Computed values

Formula	Space group	Functional	Computed band gap [eV]
Ge2H8NO2P	P21/c	HSE06+D3	4.45
cubic CoRuAs	F-43m, no. 216	MS-B86bl	0.00